According to r2SCAN+DMFT at 600 K with a fixed double counting, Ta$_{3}$Mo$_{2}$Os intermetallic (#164) (double counting: fixed, bands: r2scan, kelvin: 600) has a magnetic-ion PDOS normalized to the total DOS at the poorer DMFT gap edge (0 when the gap is absent or determined by a wide band) of 0.00 %.